Compound, Symmetry, Case, Theory, Result
Al5P2AsSb2, "R3m, #160", under biaxial strain of -1% in the (0001) plane, HISS+SOC, calculated lowest direct bandgap 1.384 eV; ΔE vs. the undeformed cell 2.502 meV atom⁻¹; ⟨σ∥⟩ (tension positive) -1.694 GPa
Na2InGaSe4, "I-4, #82", -, HSE06, calculated lowest direct bandgap 2.592 eV
Zn3S2Se, I-4m2, "-1.5% biaxial strain in the (100) plane, other dimensions held", PBEsol, calculated lowest direct bandgap 1.791 eV
ScGaCO, "P63mc, #186", -, SCAN, calculated lowest direct bandgap 2.691 eV